Calculated properties

## TiMnRhGe (F-43m, no. 216)
PBEsol+DMFT results
largest lasting moment of a d shell in the paramagnet: 0.084 μB
largest instantaneous moment of a d shell: 1.805 μB

## Zn2N (Pnnm, no. 58)
HSEsol results
calculated band gap: 0.00 eV

## cobalt mononitride (F-43m, no. 216)
PBEsol results
remark: without LO-TO splitting
highest zone-center phonon frequency: 644 cm-1

## Be3CdSe2Te2 (R3m, no. 160)
r2SCAN results
density: 5.057 g/cm³
mean distance to the nearest neighbour: 2.340 Å
lattice constant a: 3.988 Å
lattice constant c: 39.53 Å
mean distance from the Be site to its 4 nearest neighbours: 2.396 Å